First-principles data

Formula, Space group, Case, Method, Volume per atom [Å3/atom]
In3Ga4P7, R3m, -1.5% biaxial strain parallel to (0001), DFT (PBEsol), 22